Calculated properties

Crystal  Space group  Case  Functional  Lattice constant a [Å]  Lattice constant c [Å]  Density [g/cm³]  Mean distance to the nearest neighbour [Å]  Shortest distance from Cr to its first shell of neighbours [Å]  Longest distance from Cr to its first shell of neighbours [Å]  experimental value
AlB2-type CrB2  P6/mmm  +0.75% biaxial strain in the (11-20) plane  DFT-r2SCAN  2.996  3.079  5.134  1.918  2.308  2.320  unstrained CrB2 (AlB2 type, P6/mmm): density 5.16 g/cm³ (X-ray); unstrained CrB2 (hexagonal, P6/mmm): a = 2.969 Å